tetragonal ordered Al0.5Ga0.5As in P4/mmm, tetragonal | SevenNet-l3i5 (machine-learned potential) | elastic constant C44: 19.21 GPa | Poisson's ratio (Hill average): 0.346
trigonal Al2PCl in P3m1, trigonal | revTPSS | hole mass (harmonic mean over directions): 1.484 m_e
monoclinic ordered Sc0.25In0.25Al0.5N in Pm, monoclinic | PBE | electron effective mass: 0.25 m_e
BiSbS3, 2D sheet, uniaxially strained in-plane by +1.5%, normal to a shortest lattice vector, remaining dimensions unchanged | r2SCAN | computed band gap: 1.0 eV
Al4GeSiS10 in Pmn21, +1.6% biaxial strain in the (001) plane, other dimensions held | PBE (remark: doubtful) | hole mass (harmonic mean over directions): 1.549 m_e
Ruddlesden-Popper Sr2SnO4 in I4/mmm, tetragonal, +2% biaxial strain parallel to (100) | vdW-DF-cx | hole mass (harmonic mean over directions): 1.361 m_e
LuYTa2O8 in C2 | PBEsol | formation energy: -3.3 eV/atom
cubic Ge3C5 in P-43m, cubic | SevenNet-0 (machine-learned potential) | bulk modulus: 262 GPa
hexagonal Ti6VSiC4 in P-6m2, hexagonal | r2SCAN | computed band gap: 0.0 eV
trigonal ordered AlAs0.5P0.5 in P3m1, trigonal, +1.5% biaxial strain parallel to (10-10) | PBE | energy relative to the unstrained cell: 4.621 meV/atom | mean in-plane stress, positive in tension: 2.233 GPa
TiSi2GeO8 in P-1, at 12 GPa | rigid-ion Morse (force field) | volume: 9 Å³/atom
Sc2Se2Te, 2D sheet | r2SCAN | ionization potential: 5.9 eV
covellite CuS, under uniaxial strain of +3.6% in the [0001] direction, other dimensions fixed | r2SCAN+D3(BJ) | density of states within about 0.4 eV of the Fermi level: 0.287 states/eV per atom | energy relative to the unstrained cell: 10.96 meV/atom | uniaxial stress, positive in tension: 5.926 GPa
WReS4, 2D sheet | r2SCAN | density of states within about 0.2 eV of the Fermi level: 0.515 states/eV per atom
AgInI2, 2D sheet | HSE06@PBE | computed smallest direct gap: 2.869 eV
rhombohedral ordered LiTa0.5Nb0.5O3 in R-3, rhombohedral, ε_[0001] = -2.4%, uniaxial | PBEsol | electron effective mass: 0.61 m_e